{"compound": "Al2Au2U", "space_group": "#12", "method": "r2SCAN meta-GGA", "largest atomic magnetic moment [Bohr magnetons]": 2.52, "μ0M [T]": 0.32, "absolute DOS spin polarization at EF [%]": 24}
{"compound": "Na2AuO2", "space_group": "Ibam", "method": "HSE06+D3", "largest atomic magnetic moment [Bohr magnetons]": 0.18, "μ0M [T]": 0.00, "ferromagnetic stabilization energy relative to the lowest competing magnetic order [meV per magnetic atom]": -1}
{"compound": "Co2NbPt", "space_group": "#123", "method": "r2SCAN+rVV10", "largest atomic magnetic moment [Bohr magnetons]": 0.81, "μ0M [T]": 0.21, "absolute DOS spin polarization at EF [%]": 58, "ferromagnetic stabilization energy relative to the lowest competing magnetic order [meV per magnetic atom]": 17}
{"compound": "RbBaGdH6", "space_group": "P-62c", "method": "r2SCAN meta-GGA", "largest atomic magnetic moment [Bohr magnetons]": 6.90, "μ0M [T]": 0.00, "ferromagnetic stabilization energy relative to the lowest competing magnetic order [meV per magnetic atom]": -5}
{"compound": "RhSc3Y", "space_group": "#57", "method": "DFT (PBE)", "largest atomic magnetic moment [Bohr magnetons]": 0.11, "μ0M [T]": 0.07, "absolute DOS spin polarization at EF [%]": 2, "ferromagnetic stabilization energy relative to the lowest competing magnetic order [meV per magnetic atom]": 3}
{"compound": "FeLi3Ni3O8", "space_group": "#12", "method": "r2SCAN+U", "largest atomic magnetic moment [Bohr magnetons]": 3.98, "μ0M [T]": 0.26, "ferromagnetic stabilization energy relative to the lowest competing magnetic order [meV per magnetic atom]": -27}
{"compound": "Ba2CoO3", "space_group": "#129", "method": "r2SCAN meta-GGA", "largest atomic magnetic moment [Bohr magnetons]": 2.37, "μ0M [T]": 0.00}
{"compound": "Mn2TlAs2", "space_group": "I4/mmm", "method": "r2SCAN meta-GGA", "largest atomic magnetic moment [Bohr magnetons]": 3.80, "μ0M [T]": 0.00, "absolute DOS spin polarization at EF [%]": 0.0, "ferromagnetic stabilization energy relative to the lowest competing magnetic order [meV per magnetic atom]": -211.1}